Computed values

bare Ru(0001) surface, inhibitor layer of 1,2,4-triazole (bound by triazole → C2H3N3*), A = 1.57 nm², θ = 0.6 molecules nm⁻² by r2SCAN+rVV10 → mean d_C-Ru at the adsorbate-surface interface 2.19 Å, mean d_N-Ru at the adsorbate-surface interface 2.09 Å, average total Bader charge of the largest chemisorbed fragment of a molecule -1.08 e, shift in the slab cell's dipole moment on inhibitor coverage, relative to the uninhibited surface (positive end towards vacuum counted as positive) 0.55 e Å